When Ga2Te3 (space group I41md, #109) (at T = 300 K) is calculated with r²SCAN+rVV10, the lattice thermal conductivity within one 100 nm grain (a) is 0.98 W/(m K), the lattice thermal conductivity within one 100 nm grain (b) is 0.98 W/(m K) and the lattice thermal conductivity within one 100 nm grain (c) is 0.68 W/(m K).
We ran r²SCAN+rVV10 on AgAlSe2 (space group P-4m2, #115) (at T = 300 K) and found that its lattice thermal conductivity within one 100 nm grain (a) is 1.5 W/(m K), its lattice thermal conductivity within one 100 nm grain (b) is 1.5 W/(m K) and its lattice thermal conductivity within one 100 nm grain (c) is 0.66 W/(m K).
We ran r²SCAN+rVV10 on ZnMnTe2 (space group R3m) (at 300 K) and found that its lattice thermal conductivity within one 100 nm grain (a) is 4.1 W/(m K), its lattice thermal conductivity within one 100 nm grain (b) is 4.1 W/(m K) and its lattice thermal conductivity within one 100 nm grain (c) is 3.5 W/(m K).
We ran r²SCAN+rVV10 on HfGeTe4 (space group Cmc21, #36) (at T = 300 K) and found that its lattice thermal conductivity within one 100 nm grain (a) is 4.2 W/(m K), its lattice thermal conductivity within one 100 nm grain (b) is 0.43 W/(m K) and its lattice thermal conductivity within one 100 nm grain (c) is 1.4 W/(m K).
We ran r²SCAN+rVV10 on Hf2TeS6 (space group C2/m, #12) (at T = 300 K) and found that its lattice thermal conductivity within one 100 nm grain (a) is 1.8 W/(m K), its lattice thermal conductivity within one 100 nm grain (b) is 4.0 W/(m K) and its lattice thermal conductivity within one 100 nm grain (c) is 1.5 W/(m K).
We ran r²SCAN+rVV10 on Pt2VS6 (space group P-1, #2) (at T = 300 K) and found that its lattice thermal conductivity within one 100 nm grain (a) is 0.59 W/(m K), its lattice thermal conductivity within one 100 nm grain (b) is 2.7 W/(m K) and its lattice thermal conductivity within one 100 nm grain (c) is 1.7 W/(m K).
When CoAs2O6 (space group P-31m, #162) (at T = 300 K) is calculated with r²SCAN+U, the lattice thermal conductivity within one 100 nm grain (a) is 15 W/(m K), the lattice thermal conductivity within one 100 nm grain (b) is 15 W/(m K) and the lattice thermal conductivity within one 100 nm grain (c) is 7.1 W/(m K).
We ran r²SCAN+rVV10 on Ga2AlSb3 (space group I-4m2, #119) (at T = 300 K) and found that its lattice thermal conductivity within one 100 nm grain (a) is 9.6 W/(m K), its lattice thermal conductivity within one 100 nm grain (b) is 9.6 W/(m K) and its lattice thermal conductivity within one 100 nm grain (c) is 5.7 W/(m K).
We ran r2SCAN on wurtsalt ZnZrN2 (at T = 300 K) and found that its lattice thermal conductivity within one 100 nm grain (a) is 6.5 W/(m K), its lattice thermal conductivity within one 100 nm grain (b) is 6.5 W/(m K) and its lattice thermal conductivity within one 100 nm grain (c) is 4.0 W/(m K).
When BiCo2BP2O10 (space group P21/m) (at 600 K) is calculated with r²SCAN+U, the lattice thermal conductivity within one 100 nm grain (a) is 1.6 W/(m K), the lattice thermal conductivity within one 100 nm grain (b) is 1.8 W/(m K) and the lattice thermal conductivity within one 100 nm grain (c) is 1.7 W/(m K).
When AlVMoO6 (space group P42nm) (at 300 K) is calculated with r²SCAN+U, the lattice thermal conductivity within one 100 nm grain (a) is 5.2 W/(m K), the lattice thermal conductivity within one 100 nm grain (b) is 5.2 W/(m K) and the lattice thermal conductivity within one 100 nm grain (c) is 4.7 W/(m K).
We ran r²SCAN+rVV10 on ZnGaAlTeSe3 (space group P1) (at 600 K) and found that its lattice thermal conductivity within one 100 nm grain (a) is 2.1 W/(m K), its lattice thermal conductivity within one 100 nm grain (b) is 2.1 W/(m K) and its lattice thermal conductivity within one 100 nm grain (c) is 2.6 W/(m K).